{"formula": "cubic Co6SiGe", "sg": "Fm-3m, #225", "xc": "BLYP", "remark": "doubtful: it includes the strain energy of another functional's geometry", "ΔH_mix relative to Co3Ge (Pm-3m) and Co3Si (Pm-3m) [meV/atom]": 8.398}
{"formula": "orthorhombic SrZnInAl2", "sg": "Imm2, #44", "case": "on the lattice of SrZnInGa2", "xc": "r2SCAN", "electron-phonon resistivity at 300 K [μΩ·cm]": 12.9}
{"formula": "rhombohedral FrBiCl6", "sg": "R-3, #148", "xc": "PBEsol", "volume [A^3/atom]": 31.5}
{"formula": "InAl3As2Sb2", "sg": "R3m", "xc": "TASK", "theoretical band-gap energy [eV]": 1.42}
{"formula": "HfSn4S6Se4", "sg": "P3m1", "case": "-0.75% biaxial strain in the (0001) plane", "xc": "r2SCAN+D3(BJ)-ATM", "theoretical band-gap energy [eV]": 0.53}
{"formula": "rhombohedral CaPdZnGa", "sg": "R3m, #160", "xc": "PBEsol", "bulk elastic modulus [GPa]": 61}
{"formula": "rhombohedral RbAlIn2Cl6", "sg": "R3, #146", "xc": "HSE06", "minimum optical phonon frequency ω_min at the Γ point (imaginary modes negative) [cm^-1]": 24.37}
{"formula": "tetragonal Cd5S3Te2", "sg": "I-4m2, #119", "xc": "PBEsol", "volume [A^3/atom]": 28.2}